Simulation summary

r2SCAN run on amorphous InGaZnO4, O atom (bonded to 2 In and 2 Zn; 3.86 Å from the defect) at an O vacancy holding one H (charge -1; as H on metal; the missing O was bonded to 1 In, 1 Ga and 1 Zn; nearest metals Zn at 2.0 Å, In at 2.1 Å, Ga at 2.2 Å, Ga at 2.6 Å and Ga at 2.9 Å) (remark: such values missed their lab check; a learned potential made the glass; it may ionize in a larger cell; metals trap two of the electrons, and in HSE06 such forms are almost never as stable as charge +1) finished: oxygen-17 quadrupolar coupling C_Q = -2.53 MHz, EFG asymmetry parameter η = 0.07